Q: What does MACE-MPA-0+D3(BJ) (machine-learned potential) give for TeSe (space group C2) (remark: doubtful: it relaxed to a cell whose proportions differ from the given one's by over 8%)?
A: The mean atomic volume is 27.5 Å³ per atom.

Task: estimate the r²SCAN+rVV10 result for a (001) slab of body-centered cubic potassium (10.4-Å-thick slab) (remark: doubtful: the k-mesh, or the interpolation on it, may be too coarse).
Answer: density of electronic states g(E) within roughly 0.2 eV on either side of the Fermi level 1.029 states/eV per atom

Q: What does LDA (VWN) give for SnSi5C6 (space group P3m1)?
A: The theoretical widest DOS gap near the Fermi level EF is 0.893 eV and the theoretical energy of the lowest unoccupied state relative to the highest occupied state is 0.893 eV.

Task: estimate the PET-MAD-S 1.6 (machine-learned potential) result for Ga4AlSb5 (space group Imm2).
Answer: K0 49 GPa

Task: estimate the HSE06@PBE result for reidite-type hafnium silicate.
Answer: theoretical bandgap energy 6.86 eV
In the lab, HfSiO4 (amorphous) shows a band gap of 6.0 eV.

Q: What does revPBE give for a (110) slab of LaB5P (space group P4mm) (8.9-Å-thick slab)?
A: The density of electronic states g(E) within roughly 0.2 eV on either side of the Fermi level is 0.294 states/eV per atom.

Task: estimate the r²SCAN result for Zr4NiPd3Sn4 (space group P-43m).
Answer: longitudinal acoustic velocity (polycrystalline average) 5.182 km/s, vt (polycrystal) 2.852 km/s and ΘD (elastic) 343.9 K

Task: estimate the r²SCAN+rVV10 result for a sheet of 2H-WTe2 (space group P63/mmc) (2 layers).
Answer: theoretical bandgap energy 1.12 eV
Measurements on WTe2 (1T') find a band gap of 0.06 eV (monolayer, film, epitaxial, approximate, spin-orbit gap, STS and ARPES).

Q: What does GGA-PBE give for substitutional Ga on the Sn site in tin dioxide (space group P3_121) (Ga doping level: 11.1%)?
A: The total magnetic moment per cell is 1 Bohr magnetons and the highest spin magnetic moment among all atomic sites is 0.197 Bohr magnetons.

Q: What does GGA-PBEsol give for a (11-20) slab of wurtzite indium nitride (space group P6_3mc) (5.3-Å-thick slab)?
A: The electron affinity χ is 4.87 eV.
As measured, InN (P63mc) has an electron affinity of 5.8 eV (approximate value).

Q: What does HSE06@PBE give for the (100) surface of K2PtH4 (space group I4/mmm) (8.5 Å film)?
A: The theoretical bandgap energy is 3.84 eV.

Q: What does BLYP give for substitutional Cu on the Hg site in mercury chromium sulfide (space group I4_1/amd) (1/4 substitution) (remark: doubtful)?
A: The density of electronic states g(E) within roughly 0.4 eV on either side of the Fermi level is 0.188 states/eV per atom and the DOS spin polarization near EF is 83.49 %.